Computed values

RPBE on rescaled PBEsol geometries run on copper (#225), Mn solute atom at the (100) surface, unreconstructed vicinal (9 -1 1) surface, steps along [011], terrace width 11.4 Å, one Mn per 7.6 Å of step length, Mn adatom at a terrace site finished: magnetic moment on the Mn atom = 4.2 μ_B
ωB97M-V//ωB97X-D3(BJ) run on the gas-phase dissociation PtCl(CO)2 → Pt(CO)2 + Cl (remark: not checked against measurements) finished: BDE(0 K) = 2.14 eV
scalar-relativistic r²SCAN run on single gas-phase pair of neutral Zr and Re atoms, lowest state found, E_int/V_nn, with V_nn the nuclear repulsion energy (remark: not checked against measurements; r2SCAN's free Zr atom has a configuration that isn't the lowest in CCSD(T); lacks spin-orbit coupling, which matters here) finished: V(r)/[Z₁Z₂e²/(4πε₀r)] at a separation of 1.8 Å = -6.37e-05, V(r)/[Z₁Z₂e²/(4πε₀r)] at a separation of 2 Å = -0.000170
PBEsol run on zinc-blende GeSi (F-43m), Ni on Ge's site, ordered model, neutral (remark: rough, as its electronic state depends on the k-points) finished: d_Ni–Si (4 nearest Si) = 2.21 angstrom
HISS run on substitutional fluorine impurity (F_O) in amorphous In-Ga-Zn-O of composition In:Ga:Zn = 4:2:3, site: O, original coordination: 2 Ga (1.89, 1.92 Å) + 2 In (2.29, 2.30 Å), Fermi level: CBM, reference states: ½F2 and ½O2 (remark: a learned potential made the glass; not checked against measurements; one site in one model) finished: energy of formation for charge state +1 = -0.52 eV, energy of formation for charge state -1 = 1.14 eV
HSE06 on r²SCAN geometries run on amorphous In-Ga-Zn-O (In:Ga:Zn = 1:1:4), Zn atom (neighbours O at 1.99, 2.00, 2.01 and 2.04 Å; H at 1.70 Å; nearest metal Zn at 3.02 Å; 1.7 Å from the defect) at interstitial H (charge 0; as H on metal; nearest metals Zn at 1.7 Å, Zn at 1.7 Å, Zn at 3.3 Å, Ga at 3.4 Å and In at 3.5 Å) (remark: a learned potential made the glass; the structure isn't a minimum in HSE06; the isotropic part lacks core polarization; this form is never the stable one in HSE06) finished: ⁶⁷Zn isotropic hyperfine parameter A_iso = -73.6 MHz, principal value of A(⁶⁷Zn) with the smallest magnitude = -56.3 MHz, ⁶⁷Zn hyperfine coupling A_yy (intermediate-magnitude principal value) = -70.3 MHz, ⁶⁷Zn hyperfine coupling A_zz (largest-magnitude principal value) = -94.1 MHz
HSE06 on r²SCAN geometries run on amorphous In-Ga-Zn-O (In:Ga:Zn = 10:1:1), O atom (bonded to 4 In; 3.30 Å from the defect) at an O vacancy (charge +2; the missing O was bonded to 4 In; nearest metals In at 2.2 Å, In at 2.5 Å, In at 2.6 Å, In at 2.6 Å and In at 3.7 Å) (remark: such values missed their lab check; a learned potential made the glass) finished: nuclear quadrupole coupling constant C_Q of ¹⁷O = -3.22 MHz
harmonic transition-state theory on optB88-vdW//rev-vdW-DF2 run on the reaction Mo(NH)Br4* → MoBr4* + NH* on Mo/N-terminated β-Mo2N(001) (remark: the same calculation in rev-vdW-DF2 missed its lab check on barriers; further bonds break past the saddle) finished: log10 of the forward rate constant in s⁻¹ at 200 °C = 3.9, log10 of the forward rate constant in s⁻¹ at 300 °C = 5.7, log10 of the forward rate constant in s⁻¹ at 400 °C = 6.9, log10 of the reverse rate coefficient in s⁻¹ per surface site at 300 °C, for unit coverages of the reacting species = -1.4
r²SCAN+rVV10 run on amorphous hydrogenated silicon carbide (a-SiC:H) containing 42 at.% hydrogen (Si40C44H60 model), reaction Si-CH3 + HF → Si-F + CH4 of one molecule with one Si-CH3 bond, at one 1.85 Å bond picked for a low transition state, with the attacked Si bonded to 4 C, and the leaving C to 3 H and 1 Si at angles of 105°, 111° and 116° to the bond, before the molecule comes (remark: the glass is a bond-switching model) finished: net charge on the attacked Si by Bader partitioning = 2.78 e, leaving C Bader charge = -0.76 e
r²SCAN+rVV10 run on adsorbed RuO4 on β-Si3N4(0001) with surface densities of 6.0 nm⁻² OH and 6.0 nm⁻² NH, molecular adsorbate, areal density 0.67 nm⁻² (remark: the surface is metastable, as it has a lower form) finished: shortest H···O hydrogen-bond distance (surface N-H donor) = 2.29 angstrom, maximum change in Ru–O bond length upon adsorption = 0.011 angstrom
PBE0-D3(BJ)/SMD//B3LYP-D4 run on aqueous Si(NH2)3-NHCH3 + H3PO4 reaction (Si–N cleavage, SiCN cluster model), 3 extra explicit H2O, [etchant] = 1 M, associative alternative to the lowest pathway found (remark: this method missed its lab check; ωB97M-V's Si-N barriers are far below those from measured etch rates) finished: Gibbs free energy barrier at 25 °C (largest rise from the reactants or any preceding minimum) = 52.5 kJ mol⁻¹
r2SCAN run on a Si dangling bond (backed by three Si) near the interface of HfO2/SiO2 on Si(001), 0.7 Å into the Si from interface 4, the lower (001) face of Si against SiO2 (remark: one site in one model; one charge is only metastable; a lower electronic state wasn't relaxed; the same calculation in HSE06 failed its lab check) finished: energy of the +1/0 charge transition level above the valence-band maximum of silicon = -0.21 eV
r²SCAN on HSE06 geometries run on sinoite (disilicon dinitride oxide), N vacancy, charge +2, spin 1/2, about C1 symmetry, nucleus: O with 2 Si at 1.59 to 1.65 Å, 1.59 Å from the atom with the most spin (remark: this charge is never the stable one) finished: ¹⁷O nuclear quadrupole coupling e²Qq/h = -5.35 MHz, atomic spin population (Voronoi partitioning) = 0.046 electrons
PBE0-D3(BJ) run on gas-phase reaction SnHEt3 → SnEt3 + H finished: Sn-H bond length to the leaving ligand in the reactant = 1.725 angstrom, total Wiberg-Mayer bond order to the leaving ligand = 0.92, relaxed bond stiffness (inverse compliance) of the bond being cleaved = 204 N/m, net Bader charge on the leaving group in the reactant = -0.39 e, electronic bond dissociation energy without fragment relaxation = 321 kJ mol⁻¹
CCSD(T)//ωB97X-D3(BJ) run on gas-phase dissociative ionization e⁻ + GaHMe2 → GaMe2 + H⁺ + 2 e⁻ (remark: not checked against measurements) finished: minimum energy thermochemically required for the reaction at 0 K = 17.06 eV
HSE06 ΔSCF on r²SCAN+rVV10 geometries run on (101) surface of α-cristobalite SiO2 with a single-silanol density of 4.9 nm⁻², Cl atom (in ClMoO2; bonded to Mo) of the adsorbed product of the step O-SiMe3* + MoO2Cl2 → O-MoO2Cl* + SiMe3Cl (earlier: SiMe3(NMe2) binds at O-H and loses NMe2 as HNMe2), 0.61 nm⁻² coverage (remark: not checked against measurements; the product may have lower forms) finished: Cl 2p3/2 XPS chemical shift referenced to the Cl atom bonded to Mo in the free MoO2Cl2 molecule = -1.03 eV
r2SCAN run on amorphous Ga2O3 (a-Ga2O3), O atom (bonded to 3 Ga; 3.67 Å from the defect) at an O vacancy holding one H (charge -1; as H on metal; the missing O was bonded to 3 Ga; nearest metals Ga at 1.8 Å, Ga at 1.9 Å, Ga at 2.4 Å, Ga at 3.3 Å and Ga at 3.6 Å) (remark: such values missed their lab check; a learned potential made the glass; metals trap two of the electrons, and in HSE06 such forms are almost never as stable as charge +1) finished: nuclear quadrupole coupling constant C_Q of ¹⁷O = 4.08 MHz, quadrupolar asymmetry parameter η_Q = 0.09
rev-vdW-DF2//PBE0-D3(BJ) run on gas-phase reaction Ru(acac)2(CO)2 → Ru(acac)2(CO) + CO, acac: acetylacetonate (remark: the same calculation in ωB97M-V missed its lab check) finished: molar enthalpy of reaction at 298 K = 192.2 kJ mol⁻¹
B2GP-PLYP-D3(BJ)//ωB97X-D3(BJ) run on gas-phase ion-pair formation e⁻ + CuCp(SMe2) → CuCp⁻ + Me2S⁺ + e⁻ (remark: not checked against measurements; a structure keeps a stray imaginary mode) finished: minimum energy thermochemically required for the reaction at 0 K = 9.47 eV
r²SCAN-D4//ωB97X-D3(BJ) run on AlH2(SiH3) → AlH(SiH3) + H (gas phase) (remark: not checked against measurements) finished: BDE(0 K) = 3.33 eV
HSE06 run on wurtzite Al0.67Sc0.33N co-doped with Ca (8.33% of cation sites) and Si (8.33% of cation sites), fully relaxed Al24Sc16Si4Ca4N48 supercell, one special quasi-random structure (remark: the same calculation in r2SCAN+rVV10 missed its lab check) finished: thickness-extensional coupling factor squared, k_t² = 19.8 %
r²SCAN-D4//ωB97X-D3(BJ) run on gas-phase dissociative ionization e⁻ + Ge(OH)(dmamp) → Ge(dmamp) + OH⁺ + 2 e⁻, dmamp: 1-dimethylamino-2-methyl-2-propoxo (remark: not checked against measurements) finished: minimum energy thermochemically required for the reaction at 0 K = 17.32 eV
ωB97X-D3(BJ) run on gaseous CHFBr, name: bromofluoromethyl radical finished: zero-point energy = 0.463 eV
ωB97M-V//ωB97X-D3(BJ) run on gas-phase dissociation InMe(OtBu) → In(OtBu) + CH3 (remark: not checked against measurements) finished: BDE(0 K) = 0.68 eV